We ran r²SCAN on ScZrN$_{2}$ (R-3m) and found that its density of states at the Fermi energy is 0.24 per eV per atom.

When K4HF3 (Pm-3m) is calculated with r²SCAN, the V/N is 19 Å³/atom.

We ran r²SCAN on Ni$_{2}$Zn$_{2}$Al (Imma) and found that its minimum Ni–Al interatomic distance is 2.44 angstrom and its minimum Ni–Zn interatomic distance is 2.44 angstrom.

When HfZrSi$_{2}$ (Pmc2$_{1}$) is calculated with r²SCAN, the mean Hf Bader volume is 15.0 Å³, the mean Zr Bader volume is 14.6 Å³ and the mean Si Bader volume is 19.8 Å³.

We ran r²SCAN on CsLiSi$_{2}$O$_{5}$ (P2$_{1}$) and found that its energy above the ground-state hull is 0.0 meV per atom, its cohesive energy (E$_{coh}$) is 5.67 eV per atom and its crystal density is 3.56 g cm⁻³.

When Ca3V2O7 (Cm) is calculated with HSE06, the calculated band-gap energy is 2.1 eV.

When LiBe$_{2}$AsH$_{2}$ (P2$_{1}$/m) is calculated with r²SCAN, the mean net atomic charge of Li from Bader analysis is 0.89 e, the mean net atomic charge of Be from Bader analysis is 1.62 e, the mean net atomic charge of As from Bader analysis is -2.31 e and the mean net atomic charge of H from Bader analysis is -0.91 e.

When CeNBr (P4/nmm) is calculated with r²SCAN+rVV10, the number of 4p electrons per bromine atom in filled states is 5.3 and the barycentre of the filled part of the Br 4p band referenced to the valence band edge E$_{v}$ is -2.29 eV.

We ran r²SCAN on SrNiPu2N4 (Cmcm) and found that its μ_0M_s is 0.60 T and its spin polarization at the Fermi level is 100 %.

We ran HSE06 on HgZnSe$_{2}$ (Pnma) and found that its calculated smallest valence-to-conduction band separation at the same k-point is 1.21 eV, its calculated band-gap energy (incl. SOC) is 1.19 eV and its calculated smallest direct gap including spin–orbit coupling (SOC) is 1.19 eV.

When TaVMo$_{6}$ (P4/mmm) is calculated with r²SCAN, the density of states at the Fermi energy is 0.48 per eV per atom.

When Y3MgPd2 (P4/mmm) is calculated with r²SCAN, the bulk elastic modulus is 61 GPa.